Simulation summary

Substitutional Pd in Si (elemental silicon) (charge -1, spin 1/2, about C1 symmetry, nucleus: Si with 4 Si at 2.34 to 2.36 Å, 3.85 Å from the atom with the most spin) was studied in HSE06 hybrid DFT (remark: not the lowest state that a search found; the ground state is unsure; rough, as it's sensitive to the k-mesh; the isotropic part lacks core polarization), where its principal ²⁹Si hyperfine value (smallest in size) equals -20.4 MHz, its principal ²⁹Si hyperfine value (middle in size) equals -22.2 MHz and its principal ²⁹Si hyperfine value (largest in size) equals -31.7 MHz.